* Sn/Fe(100) (single adatom): RPBE distance to the nearest Fe atom (at its lowest site) 2.70 Å, height above the clean surface's outermost atom (at its lowest site) 1.65 Å, Bader charge (at its lowest site) -0.14 e, magnitude of its Hirshfeld spin moment (at its lowest site) 0.22 μB